First-principles data

r2SCAN-D4//ωB97X-D3(BJ) predicts that the gas-phase dissociative electron attachment e⁻ + SiEt(OMe)3 → Si(OMe)3 + C2H5⁻ (remark: not checked against measurements) has a thermochemical reaction threshold ΔE(0 K) of 4.02 eV.
CCSD(T)//ωB97X-D3(BJ) gives the gas-phase dissociative electron attachment e⁻ + GaCl(NH3) → Ga(NH3)⁻ (as loosely held pieces) + Cl (remark: not checked against measurements) a thermochemical reaction threshold ΔE(0 K) of 4.64 eV.